DFT results

beta-silicon nitride, oxygen interstitial defect (O(i)), defect charge of -2 by PBEsol (partly with r2SCAN force constants) + T-matrix (remark: not checked against measurements; the defect's scattering is probably a little low; a weak resonance can come from the cell's size; this method makes the pure crystal's conductivity far too high) => resonant phonon-scattering frequency 5.1 THz
4H-silicon carbide (space group No. 186), lead incorporated on the carbon sublattice (Pb(C)), 4H structure, h site of the C sublattice, charge-neutral defect by HSE06 (partly with r2SCAN force constants) + T-matrix (remark: not checked against measurements; from a small supercell, whose images affect the defect strongly) => resonant phonon-scattering frequency 3.1 THz
cubic diamond (carbon), nitrogen interstitial defect (N(i)), charge state q = 0, spin S = 1/2 by PBEsol (partly with r2SCAN force constants) + T-matrix (remark: not checked against measurements; leaves out scattering by the defect's spin or reorientation; from a small supercell, whose images affect the defect strongly) => resonant phonon-scattering frequency 10 THz
alpha-alumina (space group No. 167), arsenic incorporated on the aluminum sublattice (As(Al)), uncharged by HSE06 (partly with r2SCAN force constants) + T-matrix (remark: not checked against measurements) => resonant phonon-scattering frequency 4.7 THz
aluminum nitride (AlN), antimony incorporated on the aluminum sublattice (Sb(Al)), uncharged by PBEsol (partly with r2SCAN force constants) + T-matrix (remark: not checked against measurements) => resonant phonon-scattering frequency 2.4 THz
cubic BAs (space group F-43m), Hf on B's site, charge +1, Hf relaxed off the site by HSE06 (partly with r2SCAN force constants) + T-matrix (remark: not checked against measurements; from a small supercell, whose images affect the defect strongly) => resonant phonon-scattering frequency 2.3 THz